{"formula": "BN", "sg": "F4̄3m, cubic", "case": "vacancy-mediated F diffusion on the N sublattice, path: the lowest for long-range travel, charge +3", "xc": "r2SCAN", "remark": "the pair may not be bound; a rival form or path lies close; not checked against measurements", "energy barrier to migration with the cell volume changed hydrostatically by -1.5% [eV]": 6.137, "energy barrier to migration with the cell volume changed hydrostatically by +1.5% [eV]": 5.888, "migration energy at -2% biaxial strain in the (001) plane for the most favorable orientation [eV]": 5.866, "migration energy at +2% biaxial strain in the (001) plane for the most favorable orientation [eV]": 5.279, "E_m under [110] uniaxial stress at -1% strain (most favourable orientation) [eV]": 5.979, "E_m under [110] uniaxial stress at +1% strain (most favourable orientation) [eV]": 5.670}
{"formula": "rhombohedral LaAlO3", "sg": "R-3c", "case": "Pd migration by the interstitial mechanism, path: the lowest for long-range travel, charge +2", "xc": "r2SCAN", "remark": "rough, as the host's stress is far from linear; a rival form or path lies close; depends on the cell's size; not checked against measurements", "energy barrier to migration with the cell volume changed hydrostatically by -1.5% [eV]": 3.550, "energy barrier to migration with the cell volume changed hydrostatically by +1.5% [eV]": 3.371}